First-principles data

Ni (Fm-3m), interstitial O atom, in the lowest form on its migration path; RPBE (remark: a rival form or path lies close; this method missed its lab check); defect relaxation volume 13.0 Å3
wurtzite ZnO, P-for-O substitution, in its lowest form at each charge; DFT-r2SCAN (remark: not checked against measurements); relaxation volume ΔV_rel of the 0 charge state 13.0 Å3; strain derivative of the formation energy in charge state 0 under tensile biaxial strain in the (001) plane -105 meV/%; strain derivative of the defect formation energy for uniaxial stress along [100] (tensile strain positive), charge state 0, minimum over defect orientations -47 meV/%; dE_f/dε for uniaxial stress ∥ [100] (ε > 0 in tension, q = 0, max. over orientations) -18 meV/%
rhombohedral AlLaO3, complex formed by a N-for-O substitution and a missing O atom, in the lowest form on its migration path; DFT-PBEsol (remark: rough, as the host's stress is far from linear; a rival form or path lies close; not checked against measurements); Ω_rel for q = +1 with E_F at the valence-band maximum 1.4 Å3; ΔV_rel (q = +1, E_F = E_C) 0.2 Å3
ordered Hf0.5Zr0.5O2 (Pc), C-for-O substitution, an ordered alloy, in its lowest form at each charge; DFT-r2SCAN (remark: not checked against measurements); Ω_rel for q = -2 with E_F at the valence-band maximum 8.4 Å3; ΔV_rel (q = -2, E_F = E_C) 4.2 Å3; dE_f/dε_∥ ((001) biaxial strain, tension positive, charge state -2, E_F = E_VBM) -111 meV/%; strain derivative of the defect formation energy under uniaxial tension along [100], charge state -2, Fermi level at the VBM 19 meV/%
3C-SiC (F-43m), Ir on Si's site, in its lowest form at each charge; DFT-r2SCAN (remark: not checked against measurements); relaxation volume ΔV_rel of the 0 charge state 6.0 Å3; minimum dE_f/dε over defect orientations for biaxial tensile strain in the (001) plane, charge state 0 -138 meV/%; maximum dE_f/dε over defect orientations for biaxial tensile strain in the (001) plane, charge state 0 -68 meV/%; strain derivative of the defect formation energy for uniaxial stress along [110] (tensile strain positive), charge state 0, minimum over defect orientations -73 meV/%; dE_f/dε for uniaxial stress ∥ [110] (ε > 0 in tension, q = 0, max. over orientations) -36 meV/%
zinc-blende ZnS, complex formed by a missing S atom and an interstitial H atom, in its lowest form at each charge; DD-r2SCAN (remark: not checked against measurements); Ω_rel for q = +1 with E_F at the valence-band maximum 1.9 Å3; ΔV_rel (q = +1, E_F = E_C) 11.8 Å3; lowest (most negative or least positive) strain derivative of the formation energy among defect orientations, (001) biaxial tension, charge state +1, Fermi level at the valence band maximum -25 meV/%; (dE_f/dε_∥)_max over orientations, (001) biaxial strain, tension positive, q = +1, E_F = E_VBM 28 meV/%; strain derivative of the defect formation energy for uniaxial stress along [110] (tensile strain positive), charge state +1, E_F at the VBM, minimum over defect orientations -18 meV/%; upper limit over orientations of the formation energy vs. tensile strain slope, uniaxial stress along [110], charge +1, Fermi energy at the valence band edge 46 meV/%
rutile GeO2 (P42/mnm), Co on Ge's site, in its lowest form at each charge; DD-r2SCAN (remark: not checked against measurements); relaxation volume ΔV_rel of the 0 charge state -1.9 Å3
InGaZnO4 (P2/m), W on In's site next to Zn on Ga's site, with its cations ordered, in its lowest form at each charge; DFT-HSE06 (remark: not checked against measurements); relaxation volume ΔV_rel of the 0 charge state 0.7 Å3
low quartz (SiO2), complex formed by a P-for-Si substitution and a missing O atom, in its lowest form at each charge; DFT-r2SCAN (remark: depends on the cell's size; not checked against measurements); Ω_rel for q = -1 with E_F at the valence-band maximum -0.3 Å3; ΔV_rel (q = -1, E_F = E_C) -15.2 Å3; dE_f/dε_∥ ((001) biaxial strain, tension positive, charge state -1, E_F = E_VBM) -86 meV/%; strain derivative of the defect formation energy for uniaxial stress along [100] (tensile strain positive), charge state -1, E_F at the VBM, minimum over defect orientations -64 meV/%; upper limit over orientations of the formation energy vs. tensile strain slope, uniaxial stress along [100], charge -1, Fermi energy at the valence band edge -3 meV/%
zinc-blende BAs, complex formed by As on the B site and an interstitial H atom, in its lowest form at each charge; DFT-r2SCAN (remark: not checked against measurements); relaxation volume ΔV_rel of the 0 charge state 20.5 Å3; strain derivative of the formation energy in charge state 0 under tensile biaxial strain in the (001) plane -277 meV/%; strain derivative of the defect formation energy for uniaxial stress along [110] (tensile strain positive), charge state 0, minimum over defect orientations -151 meV/%; dE_f/dε for uniaxial stress ∥ [110] (ε > 0 in tension, q = 0, max. over orientations) -122 meV/%
HfSiO4 (I41/amd), vacancy of O next to a vacancy of O, in its lowest form at each charge; DFT-r2SCAN (remark: not checked against measurements); Ω_rel for q = +4 with E_F at the valence-band maximum 5.1 Å3; ΔV_rel (q = +4, E_F = E_C) 21.0 Å3; dE_f/dε_∥ ((001) biaxial strain, tension positive, charge state +4, E_F = E_VBM) -111 meV/%; strain derivative of the defect formation energy under uniaxial tension along [100], charge state +4, Fermi level at the VBM -53 meV/%
theta-CuAl2 (I4/mcm), Mg on Al's site; RPBE (remark: not checked against measurements); defect relaxation volume 4.4 Å3; slope of the defect formation energy versus biaxial strain in the (001) plane (tensile positive) -45 meV/%; slope of defect formation energy vs. axial tensile strain, uniaxial stress in the [100] direction -15 meV/%